## barium magnesium phosphide BaMg<sub>2</sub>P<sub>2</sub> [P-3m1], +2.25% biaxial strain parallel to (0001)
optB88-vdW results
remark: doubtful: the cell isn't fully relaxed
theoretical smallest direct gap: 1.849 eV